Computed values

crystal & system & method & remark & quadrupole coupling C_Q of ¹⁷O [MHz] \\
\hline
amorphous Ga-Zn oxide (Ga:Zn = 1:1) & O atom (bonded to 3 Ga; 3.05 Å from the defect) at an O vacancy (charge 0; the missing O was bonded to 2 Ga and 1 Zn; nearest metals Ga at 1.6 Å, Zn at 1.7 Å, Ga at 2.8 Å, Zn at 3.0 Å and Ga at 3.2 Å) & LAK on r2SCAN geometries & such values missed their lab check; a learned potential made the glass & 4.71 \\